Task: estimate the scalar-relativistic LDA result for a two-atom system of uncharged N and Ir in free space (lowest-energy state found, zero impact parameter, as a function of c.m. collision energy) (remark: not checked against measurements; lacks spin-orbit coupling, which matters here).
Answer: minimum interatomic separation R_min in a collision at 1 eV 1.236 Å, minimum interatomic separation R_min in a collision at 3 eV 1.210 Å, minimum interatomic separation R_min in a collision at 10 eV 1.141 Å, minimum interatomic separation R_min in a collision at 30 eV 1.024 Å and minimum interatomic separation R_min in a collision at 100 eV 0.844 Å

Q: What does scalar-relativistic ωB97M-V give for an isolated pair of neutral Ca and La atoms (lowest electronic state found, head-on collision, by centre-of-mass energy) (remark: not checked against measurements)?
A: The minimum interatomic separation R_min in a collision at 1 eV is 2.439 Å, the minimum interatomic separation R_min in a collision at 3 eV is 2.123 Å, the minimum interatomic separation R_min in a collision at 10 eV is 1.801 Å, the minimum interatomic separation R_min in a collision at 30 eV is 1.487 Å, the minimum interatomic separation R_min in a collision at 100 eV is 1.148 Å and the minimum interatomic separation R_min in a collision at 300 eV is 0.868 Å.

Task: estimate the scalar-relativistic LDA result for a two-atom system of uncharged Al and Sn in free space (lowest-energy state found, zero impact parameter, as a function of c.m. collision energy) (remark: not checked against measurements).
Answer: minimum interatomic separation R_min in a collision at 1000 eV 0.535 Å

Task: estimate the scalar-relativistic LDA result for an isolated pair of neutral Zn and In atoms (lowest electronic state found, head-on collision, by centre-of-mass energy) (remark: not checked against measurements).
Answer: minimum interatomic separation R_min in a collision at 1 eV 2.038 Å, minimum interatomic separation R_min in a collision at 3 eV 1.870 Å, minimum interatomic separation R_min in a collision at 10 eV 1.623 Å, minimum interatomic separation R_min in a collision at 30 eV 1.375 Å, minimum interatomic separation R_min in a collision at 100 eV 1.108 Å and minimum interatomic separation R_min in a collision at 300 eV 0.870 Å

Q: What does scalar-relativistic LDA give for a two-atom system of uncharged As and Ir in free space (lowest-energy state found, zero impact parameter, as a function of c.m. collision energy) (remark: not checked against measurements)?
A: The minimum interatomic separation R_min in a collision at 1000 eV is 0.675 Å and the minimum interatomic separation R_min in a collision at 3000 eV is 0.500 Å.

Q: What does scalar-relativistic LDA give for a two-atom system of uncharged Sb and W in free space (lowest-energy state found, zero impact parameter, as a function of c.m. collision energy) (remark: not checked against measurements; lacks spin-orbit coupling, which matters here)?
A: The minimum interatomic separation R_min in a collision at 1 eV is 1.918 Å, the minimum interatomic separation R_min in a collision at 3 eV is 1.860 Å, the minimum interatomic separation R_min in a collision at 10 eV is 1.722 Å, the minimum interatomic separation R_min in a collision at 30 eV is 1.521 Å and the minimum interatomic separation R_min in a collision at 100 eV is 1.243 Å.

Q: What does scalar-relativistic PBE0 give for an isolated pair of neutral Sb and Re atoms (lowest electronic state found, head-on collision, by centre-of-mass energy) (remark: not checked against measurements)?
A: The minimum interatomic separation R_min in a collision at 300 eV is 0.998 Å, the minimum interatomic separation R_min in a collision at 1000 eV is 0.748 Å and the minimum interatomic separation R_min in a collision at 3000 eV is 0.551 Å.

Task: estimate the scalar-relativistic Hartree-Fock result for a two-atom system of uncharged F and Fe in free space (lowest-energy state found, zero impact parameter, as a function of c.m. collision energy) (remark: not checked against measurements).
Answer: minimum interatomic separation R_min in a collision at 1000 eV 0.3922 Å and minimum interatomic separation R_min in a collision at 3000 eV 0.2455 Å

Task: estimate the scalar-relativistic r²SCAN result for an isolated pair of neutral P and Mo atoms (lowest electronic state found, head-on collision, by centre-of-mass energy) (remark: not checked against measurements).
Answer: minimum interatomic separation R_min in a collision at 1000 eV 0.529 Å and minimum interatomic separation R_min in a collision at 3000 eV 0.3581 Å

Task: estimate the scalar-relativistic MP2 result for a two-atom system of uncharged P and Ni in free space (lowest-energy state found, zero impact parameter, as a function of c.m. collision energy) (remark: not checked against measurements; less sure, as one determinant describes the pair poorly; far from CCSD(T), as second order isn't enough).
Answer: minimum interatomic separation R_min in a collision at 1 eV 1.514 Å and minimum interatomic separation R_min in a collision at 3 eV 1.422 Å

Task: estimate the scalar-relativistic r²SCAN result for an isolated pair of neutral Ru and I atoms (lowest electronic state found, head-on collision, by centre-of-mass energy) (remark: not checked against measurements).
Answer: minimum interatomic separation R_min in a collision at 1000 eV 0.715 Å and minimum interatomic separation R_min in a collision at 3000 eV 0.515 Å

Task: estimate the scalar-relativistic PBE0 result for an isolated pair of neutral Hf and Pt atoms (lowest electronic state found, head-on collision, by centre-of-mass energy) (remark: not checked against measurements).
Answer: minimum interatomic separation R_min in a collision at 300 eV 0.988 Å, minimum interatomic separation R_min in a collision at 1000 eV 0.762 Å and minimum interatomic separation R_min in a collision at 3000 eV 0.580 Å